Compound	Case	Theory	Remark	Vibrational frequency in the harmonic approximation [1/cm]
clean Si(001)-2×1	gain peak (mostly the Si-H stretch of SiH2 bonded to Cl and Si; the higher in wavenumber of 2 such) in the infrared difference spectrum (after less before, reacting groups only, field normal to the surface, 20 cm-1 line width) of the step SiH3Cl(g) → SiH2Cl* + H* (at the two atoms of one dimer (bare Si and bare Si)), 2.4 nm² cell	r2SCAN+rVV10	the product may have lower forms	2224
α-quartz SiO2	V_Si-C_Si complex, charge -4, C1 symmetry, local vibrational mode: the highest of 2, mainly a stretch of O-C	PBEsol at r2SCAN's lattice	its lab check passed, but had no case like this; the structure may be metastable in r2SCAN	1747